Computed values

Compound & Space group & System & Theory & Work function Φ [eV] \\
\hline
LaCo$_{2}$Al$_{9}$ & P6/mmm & (10$\bar{1}$0) surface, no spin & PBEsol & 3.92 \\